First-principles data

At the PBE0-D3(BJ)/SMD//B3LYP-D4 level, the aqueous cleavage of the Si-H bond of Si(SiH3)(CH3)(OH)-H (a cluster model of silicon with carbon) by HF (plus 3 explicit H2O, etchant conc. 1 M, proceeding associatively) (remark: this method missed its lab check) shows a relative Gibbs energy of the pre-reactive complex (25 °C, separated reactants as zero) of 16.8 kJ mol⁻¹, a ΔG(INT) vs. separated reactants (adduct, 25 °C) of 69.7 kJ mol⁻¹, a ΔG‡ of TS2 (Si–H scission with H transfer, 25 °C) measured from the separated reactants of 65.4 kJ mol⁻¹ and a product-complex free energy at 25 °C, referenced to the free reactants of -71.0 kJ mol⁻¹. According to ωB97M-V/SMD//B3LYP-D4, the aqueous cleavage of the Sb-O bond of Sb(OH)2-OSb(OH)2 (a cluster model of the native oxide of a III-V compound of Sb) by H2O2 (keeping its O-O bond) (plus 3 explicit H2O, etchant conc. 1 M, proceeding associatively) (remark: this method missed its lab check) has a relative Gibbs energy of the pre-reactive complex (25 °C, separated reactants as zero) of 20.0 kJ mol⁻¹, a free energy of TS1 with respect to the isolated reactants at 25 °C (Sb–O formation with 2 H transfers) of 75.6 kJ mol⁻¹, a ΔG(INT) vs. separated reactants (adduct, 25 °C) of 32.3 kJ mol⁻¹ and a product-complex free energy at 25 °C, referenced to the free reactants of 26.4 kJ mol⁻¹. According to PBE0-D3(BJ)/SMD//B3LYP-D4, aqueous-phase scission of the molybdenum–oxygen bond in MoO2(OH)-OMoO2OH (a molecular model for MoO3) by the F⁻ ion (3 additional explicit H₂O, etchant at 1 mol L⁻¹, path starting with binding of the new group at the metal center) (remark: this method missed its lab check; includes the metal's uptake of water; the metal may hold too few waters; forms with a further bridge, which can be much lower, were left out) has a relative Gibbs energy of the pre-reactive complex (25 °C, separated reactants as zero) of -44.6 kJ mol⁻¹, a ΔG_TS1 referenced to the separate reactants (Mo–F bond making and H transfer, T = 25 °C) of -18.5 kJ mol⁻¹, a Gibbs free energy of the intermediate (bond intact, new non-water ligand on the metal) relative to the separated reactants at 25 °C of -35.0 kJ mol⁻¹ and a product-complex free energy at 25 °C, referenced to the free reactants of -29.2 kJ mol⁻¹. At the LC-ωPBE-D3(BJ)/SMD//B3LYP-D4 level, H2SO5-mediated oxidation of the silicon model compound Si(SiH3)3–H at the Si–H bond in aqueous solution (one-step oxidation mechanism, with 3 additional explicit waters, etchant as a preformed complex at 1 M) (remark: this method missed its lab check) shows a relative Gibbs energy of the pre-reactive complex (25 °C, separated reactants as zero) of 36.0 kJ mol⁻¹, a Gibbs energy of the transition state relative to the separated reactants (Si-O forms, H-O forms, Si-H breaks, O-O breaks and H transfer, 25 °C) of 157.3 kJ/mol and a product-complex free energy at 25 °C, referenced to the free reactants of -402.2 kJ mol⁻¹. According to r²SCAN-D4/SMD//B3LYP-D4, the aqueous cleavage of the Si-O bond of Si(OH)3-OAl(OH)3⁻ (a cluster model of a silicate of Al) by water (helped by H3PO4) (plus 3 explicit H2O, etchant conc. 1 M, proceeding associatively) (remark: this method missed its lab check; includes the metal's uptake of water; the metal may hold too few waters; forms with a further bridge, which can be much lower, were left out) has a relative Gibbs energy of the pre-reactive complex (25 °C, separated reactants as zero) of -18.6 kJ mol⁻¹, a Gibbs free energy of the first transition state (Si-O bond formation) relative to the separated reactants at 25 °C of 60.2 kJ mol⁻¹, a G(first intermediate, adduct) − G(separated reactants) at 25 °C of 44.0 kJ mol⁻¹, a relative free energy at 25 °C of the adduct formed as the second intermediate, with the sum of the isolated reactants set to zero of 35.7 kJ mol⁻¹, a Gibbs free energy of TS3 (Si-O bond cleavage) relative to the separated reactants at 25 °C of 42.7 kJ mol⁻¹ and a product-complex free energy at 25 °C, referenced to the free reactants of -12.0 kJ mol⁻¹. At the ωB97M-V/C-PCM//B3LYP-D4 level, the breaking of the Si-N bond of the SiN_x model cluster Si(NHSiH3)(NH2)2-NHSiH3 by the HF/H3O⁺ pair in water (3 extra explicit H2O, [preassociated etchant] = 1 M, associative mechanism) (remark: this method missed its lab check) shows a relative Gibbs energy of the pre-reactive complex (25 °C, separated reactants as zero) of -32.5 kJ mol⁻¹, a Gibbs free energy of the first transition state (Si-F bond formation) relative to the separated reactants at 25 °C of -17.8 kJ mol⁻¹, a G(first intermediate, adduct) − G(separated reactants) at 25 °C of -115.4 kJ mol⁻¹, a free energy of the second transition state (formation of the Si–O bond) relative to the isolated reactants at 25 °C of -59.7 kJ mol⁻¹, a relative free energy at 25 °C of the adduct formed as the second intermediate, with the sum of the isolated reactants set to zero of -89.1 kJ mol⁻¹ and a Gibbs energy ΔG at 25 °C of the third intermediate (an adduct) referenced to infinitely separated reactants of -62.1 kJ mol⁻¹. At the r²SCAN-D4/SMD//B3LYP-D4 level, Zr–O bond cleavage in Zr(OH)3-OZr(OH)3 (ZrO2 cluster model) by HF2⁻ and NH4⁺ in aqueous solution (3 more waters included explicitly, 1 mol dm⁻³ etchant with its components already associated, metal first takes up the new ligand) (remark: this method missed its lab check; includes the metal's uptake of water; the metal may hold too few waters; forms with a further bridge, which can be much lower, were left out) shows a relative Gibbs energy of the pre-reactive complex (25 °C, separated reactants as zero) of -53.9 kJ mol⁻¹, a Gibbs free energy of the first transition state (Zr-F bond formation) relative to the separated reactants at 25 °C of -40.6 kJ mol⁻¹, a G(first intermediate) − G(separated reactants) at 25 °C (intermediate with the bond intact and a new non-water group on the metal) of -101.2 kJ mol⁻¹, a Gibbs free energy of TS2 (2 H transfers) relative to the separated reactants at 25 °C of -62.4 kJ mol⁻¹, a Gibbs free energy of the second intermediate (bond intact, new non-water ligand on the metal) relative to the separated reactants at 25 °C of -87.5 kJ mol⁻¹ and a free-energy change from the separated reactants to the third intermediate at 25 °C (scissile bond intact, incoming non-water group coordinated to the metal) of -146.7 kJ mol⁻¹. At the r²SCAN-D4/SMD//B3LYP-D4 level, HCl-induced splitting of Sn(OH)3-OSn(OH)3 (SnO2 model cluster) at its Sn–O bond under aqueous conditions (3 more waters included explicitly, 1 mol dm⁻³ etchant with its components already associated, metal first takes up the new ligand) (remark: this method missed its lab check; includes the metal's uptake of water; the metal may hold too few waters; forms with a further bridge, which can be much lower, were left out) shows a relative Gibbs energy of the pre-reactive complex (25 °C, separated reactants as zero) of -100.3 kJ mol⁻¹, a ΔG_TS1 referenced to the separate reactants (Sn–Cl bond making and H transfer, T = 25 °C) of -77.7 kJ mol⁻¹, a Gibbs free energy of the intermediate (bond intact, new non-water ligand on the metal) relative to the separated reactants at 25 °C of -137.4 kJ mol⁻¹, a G_rel(TS2) at 25 °C (Sn–O bond rupture, isolated reactants = 0) of -91.0 kJ mol⁻¹ and a product-complex free energy at 25 °C, referenced to the free reactants of -107.2 kJ mol⁻¹. At the LC-ωPBE-D3(BJ)/SMD//B3LYP-D4 level, aqueous-phase scission of the indium–oxygen bond in In(OH)F(H2O)-OIn(OH)2(H2O) (a molecular model for In2O3) by the F⁻ ion (3 additional explicit H₂O, etchant at 1 mol L⁻¹, path starting with binding of the new group at the metal center) (remark: this method missed its lab check; includes the metal's uptake of water; the metal may hold too few waters; forms with a further bridge, which can be much lower, were left out) shows a relative Gibbs energy of the pre-reactive complex (25 °C, separated reactants as zero) of -32.1 kJ mol⁻¹, a Gibbs free energy of the first transition state (In-F bond formation) relative to the separated reactants at 25 °C of -6.7 kJ mol⁻¹, a Gibbs free energy of the intermediate (bond intact, new non-water ligand on the metal) relative to the separated reactants at 25 °C of -41.8 kJ mol⁻¹ and a product-complex free energy at 25 °C, referenced to the free reactants of -9.1 kJ mol⁻¹. At the ωB97M-V/SMD//B3LYP-D4 level, the aqueous cleavage of the Ge-Si bond of Ge(SiH3)3-SiH3 (a cluster model of SiGe) by HF (3 further explicit waters, etchant at 1 mol/L, direct path with no adduct) (remark: this method missed its lab check) shows a relative Gibbs energy of the pre-reactive complex (25 °C, separated reactants as zero) of 31.9 kJ mol⁻¹, a Gibbs energy of activation Δ‡G with respect to the separate reactants (Ge-F forms as Ge-Si breaks, transfer of 4 H, T = 25 °C) of 202.8 kJ mol⁻¹ and a product-complex free energy at 25 °C, referenced to the free reactants of 33.4 kJ mol⁻¹. According to r²SCAN-D4/SMD//B3LYP-D4, aqueous-phase scission of the germanium–tin bond in Ge(OH)3-SnH3 (a molecular model for GeSn) by the F⁻ ion (plus 3 explicit H2O, etchant conc. 1 M, proceeding associatively) (remark: this method missed its lab check) has a relative Gibbs energy of the pre-reactive complex (25 °C, separated reactants as zero) of 20.6 kJ mol⁻¹, a Gibbs free energy of the first transition state (Ge-F bond formation) relative to the separated reactants at 25 °C of 39.1 kJ mol⁻¹, a G(first intermediate, adduct) − G(separated reactants) at 25 °C of 30.9 kJ mol⁻¹, a G_rel(TS2) at 25 °C (Ge–Sn bond rupture, isolated reactants = 0) of 85.4 kJ mol⁻¹, a second-intermediate free energy referenced to the free reactants (bond broken, entering group bonded to the centre, 25 °C) of 77.9 kJ mol⁻¹ and a free-energy change at 25 °C on going from the isolated reactants to the third transition state (formation of the Ge-O bond) of 86.6 kJ mol⁻¹. According to PBE0-D3(BJ)/SMD//B3LYP-D4, the rupture of the Si–F bond on acid (H3O⁺) hydrolysis of Si(OH)F2-F in water (plus 3 explicit H2O, etchant conc. 1 M, proceeding associatively) (remark: this method missed its lab check; probably too high, as the hydronium must stay beside the bond) has a relative Gibbs energy of the pre-reactive complex (25 °C, separated reactants as zero) of 26.0 kJ mol⁻¹, a Gibbs free energy of the first transition state (Si-O bond formation) relative to the separated reactants at 25 °C of 51.4 kJ mol⁻¹, a G(first intermediate, adduct) − G(separated reactants) at 25 °C of 47.1 kJ mol⁻¹, a G_rel of the 2nd TS (H transfer, 25 °C, reference: reactants at infinite separation) of 59.1 kJ mol⁻¹, a relative free energy at 25 °C of the adduct formed as the second intermediate, with the sum of the isolated reactants set to zero of 42.8 kJ mol⁻¹ and a Gibbs energy ΔG at 25 °C of transition state 3 (silicon–fluorine bond cleavage accompanied by hydrogen transfer) referenced to infinitely separated reactants of 75.8 kJ mol⁻¹. At the r²SCAN-D4/SMD//B3LYP-D4 level, neutral Mo–O bond hydrolysis in MoO2(OH)–OMoO2OH (MoO3 cluster model) in water (neat H₂O, hydrolytic route, 3 added explicit H₂O) (remark: this method missed its lab check; includes the metal's uptake of water; the metal may hold too few waters; forms with a further bridge, which can be much lower, were left out) shows a relative Gibbs energy of the pre-reactive complex (25 °C, separated reactants as zero) of -19.2 kJ mol⁻¹ and a product-complex free energy at 25 °C, referenced to the free reactants of 3.0 kJ mol⁻¹. At the LC-ωPBE-D3(BJ)/SMD//B3LYP-D4 level, the Si-H oxidation step for SiGe in aqueous PAA (peracetic acid) modeled with the Si(GeH3)2F-H cluster (reactants plus 3 explicit H2O, etchant conc. 1 M, multistep oxidative route) (remark: this method missed its lab check) shows a relative Gibbs energy of the pre-reactive complex (25 °C, separated reactants as zero) of 23.5 kJ mol⁻¹, a free energy of TS1 with respect to the isolated reactants at 25 °C (Si–O formation with 2 H transfers) of 44.3 kJ mol⁻¹, a ΔG(INT) vs. separated reactants (adduct, 25 °C) of 42.3 kJ mol⁻¹, a TS2 free energy relative to the sum of the isolated reactants (H-O forms as Si-H and O-O break with H transfer, T = 25 °C) of 106.5 kJ mol⁻¹ and a product-complex free energy at 25 °C, referenced to the free reactants of -422.7 kJ mol⁻¹. At the ωB97M-V/C-PCM//B3LYP-D4 level, H2O2-driven Si–Ge bond oxidation involving H3O⁺ in aqueous medium for a cluster mimicking SiGe (SiH2(GeH3)-GeH3) (one-step oxidation mechanism, with 3 additional explicit waters, etchant as a preformed complex at 1 M) (remark: this method missed its lab check) shows a relative Gibbs energy of the pre-reactive complex (25 °C, separated reactants as zero) of 32.3 kJ mol⁻¹, a Gibbs energy of the transition state relative to the separated reactants (Si-O forms, Ge-O forms, Si-Ge breaks, O-O breaks and 2 H transfers, 25 °C) of 137.3 kJ/mol and a product-complex free energy at 25 °C, referenced to the free reactants of -403.4 kJ mol⁻¹. According to PBE0-D3(BJ)/SMD//B3LYP-D4, OH⁻ attack on GeH2(SiH3)–H (molecular model of SiGe) in water with rupture of the Ge–H bond (direct reaction in 1 M etchant without forming an adduct, 3 extra explicit solvent waters) (remark: this method missed its lab check) has a relative Gibbs energy of the pre-reactive complex (25 °C, separated reactants as zero) of 28.6 kJ mol⁻¹, a G(intermediate) − G(separated reactants) at 25 °C (bond broken, new group on the center) of 112.5 kJ mol⁻¹, a G_rel of the 2nd TS (H transfer, 25 °C, reference: reactants at infinite separation) of 114.2 kJ mol⁻¹ and a product-complex free energy at 25 °C, referenced to the free reactants of 26.6 kJ mol⁻¹. According to ωB97M-V/C-PCM//B3LYP-D4, the aqueous cleavage of the Ga-O bond of Ga(OH)2(H2O)-OGa(OH)2(H2O) (a cluster model of Ga2O3) by OH⁻ (3 further explicit waters, etchant at 1 mol/L, hydrolysis) (remark: this method missed its lab check; includes the metal's uptake of water; the metal may hold too few waters; forms with a further bridge, which can be much lower, were left out) has a relative Gibbs energy of the pre-reactive complex (25 °C, separated reactants as zero) of -77.6 kJ mol⁻¹, a ΔG‡ (Ga–O cleavage, 25 °C, vs. separated reactants) of -52.2 kJ mol⁻¹ and a product-complex free energy at 25 °C, referenced to the free reactants of -57.9 kJ mol⁻¹. At the PBE0-D3(BJ)/SMD//B3LYP-D4 level, the aqueous oxidation of the Si-H bond of Si(GeH3)2(OH)-H (a cluster model of SiGe) by H2O2 (3 further explicit waters, etchant at 1 mol/L, multistep oxidation) (remark: this method missed its lab check) shows a relative Gibbs energy of the pre-reactive complex (25 °C, separated reactants as zero) of 17.6 kJ mol⁻¹, a ΔG(INT) vs. separated reactants (adduct, 25 °C) of 81.6 kJ mol⁻¹, a TS2 free energy relative to the sum of the isolated reactants (H-O forms as Si-H and O-O break with H transfer, T = 25 °C) of 103.3 kJ mol⁻¹ and a product-complex free energy at 25 °C, referenced to the free reactants of -418.0 kJ mol⁻¹. At the ωB97M-V/C-PCM//B3LYP-D4 level, the aqueous cleavage of the Si-Si bond of SiH(OSiH3)(SiH3)-SiH3 (a cluster model of silicon's native oxide) by water (associative pathway in pure water, 3 extra explicit H2O) (remark: this method missed its lab check) shows a relative Gibbs energy of the pre-reactive complex (25 °C, separated reactants as zero) of 30.0 kJ mol⁻¹, a Gibbs free energy of the first transition state (Si-O bond formation) relative to the separated reactants at 25 °C of 90.1 kJ mol⁻¹, a G(first intermediate, adduct) − G(separated reactants) at 25 °C of 86.8 kJ mol⁻¹, a relative free energy at 25 °C of the adduct formed as the second intermediate, with the sum of the isolated reactants set to zero of 100.6 kJ mol⁻¹, a Gibbs energy of the third transition state relative to the separated reactants (Si-Si breaks and 2 H transfers, 25 °C) of 118.2 kJ/mol and a product-complex free energy at 25 °C, referenced to the free reactants of -77.7 kJ mol⁻¹. According to r²SCAN-D4/SMD//B3LYP-D4, the aqueous cleavage of the Sn-O bond of Sn(OH)2F-OSn(OH)3 (a cluster model of SnO2) by OH⁻ (3 further explicit waters, etchant at 1 mol/L, hydrolysis) (remark: this method missed its lab check; includes the metal's uptake of water; the metal may hold too few waters; forms with a further bridge, which can be much lower, were left out) has a relative Gibbs energy of the pre-reactive complex (25 °C, separated reactants as zero) of -159.9 kJ mol⁻¹, a ΔG‡ (Sn–O cleavage, 25 °C, vs. separated reactants) of -115.6 kJ mol⁻¹ and a product-complex free energy at 25 °C, referenced to the free reactants of -141.6 kJ mol⁻¹. According to r²SCAN-D4/SMD//B3LYP-D4, aqueous-phase scission of the silicon–oxygen bond in Si(OH)3-OSiH3 (a molecular model for SiO2) by the F⁻ ion (plus 3 explicit H2O, etchant conc. 1 M, proceeding associatively) (remark: this method missed its lab check) has a relative Gibbs energy of the pre-reactive complex (25 °C, separated reactants as zero) of -1.6 kJ mol⁻¹, a Gibbs free energy of the first transition state (Si-F bond formation) relative to the separated reactants at 25 °C of 28.1 kJ mol⁻¹, a ΔG(INT) vs. separated reactants (adduct, 25 °C) of 21.6 kJ mol⁻¹, a G_rel(TS2) at 25 °C (Si–O bond rupture, isolated reactants = 0) of 47.3 kJ mol⁻¹ and a product-complex free energy at 25 °C, referenced to the free reactants of 8.4 kJ mol⁻¹. According to LC-ωPBE-D3(BJ)/SMD//B3LYP-D4, Si–Si bond cleavage by water in the presence of aqueous ethylenediamine in the Si model cluster Si(SiH3)(OH)2-SiH3 (plus 3 explicit H2O, etchant conc. 1 M, proceeding associatively) (remark: this method missed its lab check) has a relative Gibbs energy of the pre-reactive complex (25 °C, separated reactants as zero) of -3.1 kJ mol⁻¹, a free energy of TS1 with respect to the isolated reactants at 25 °C (Si–O formation with 2 H transfers) of 54.4 kJ mol⁻¹, a G(first intermediate, adduct) − G(separated reactants) at 25 °C of 34.4 kJ mol⁻¹, a ΔG_TS2 (Si-Si breaking, T = 25 °C, relative to the free reactants) of 43.8 kJ mol⁻¹, a second-intermediate free energy referenced to the free reactants (bond broken, entering group bonded to the centre, 25 °C) of 12.6 kJ mol⁻¹ and a ΔG‡ for H transfer via TS3 measured from the separated reactants at 25 °C of 12.6 kJ mol⁻¹. According to r²SCAN-D4/SMD//B3LYP-D4, the NH3-assisted Si-O hydrolysis step in aqueous etching of SiO2 (modeled by the SiF3-OSi(OH)3 cluster) (plus 3 explicit H2O, etchant conc. 1 M, proceeding associatively) (remark: this method missed its lab check) has a relative Gibbs energy of the pre-reactive complex (25 °C, separated reactants as zero) of -9.3 kJ mol⁻¹, a Gibbs free energy of the first transition state (Si-O bond formation) relative to the separated reactants at 25 °C of 2.8 kJ mol⁻¹, a G(first intermediate, adduct) − G(separated reactants) at 25 °C of -2.9 kJ mol⁻¹, a Gibbs free energy of TS2 (2 H transfers) relative to the separated reactants at 25 °C of -7.2 kJ mol⁻¹, a relative free energy at 25 °C of the adduct formed as the second intermediate, with the sum of the isolated reactants set to zero of -54.2 kJ mol⁻¹ and a free-energy change at 25 °C on going from the isolated reactants to the third transition state (formation of the Si-O bond) of -19.8 kJ mol⁻¹. At the PBE0-D3(BJ)/SMD//B3LYP-D4 level, the breaking of the silicon-silicon bond in Si(OH)3-SiH3 (a molecular model of silicon) by the OH⁻ ion in water (1 further explicit water, etchant at 1 mol/L, associative path) (remark: this method missed its lab check; with so few waters the separated reactants lie too high, so the etchant seems too reactive) shows a relative Gibbs energy of the pre-reactive complex (25 °C, separated reactants as zero) of -33.1 kJ mol⁻¹, a ΔG_TS1 referenced to the separate reactants (Si–O bond making and H transfer, T = 25 °C) of 17.9 kJ mol⁻¹, a G(first intermediate, adduct) − G(separated reactants) at 25 °C of -12.2 kJ mol⁻¹, a ΔG_TS2 (Si-Si breaking, T = 25 °C, relative to the free reactants) of -11.3 kJ mol⁻¹, a second-intermediate free energy referenced to the free reactants (bond broken, entering group bonded to the centre, 25 °C) of -50.6 kJ mol⁻¹ and a ΔG‡ for H transfer via TS3 measured from the separated reactants at 25 °C of -37.2 kJ mol⁻¹.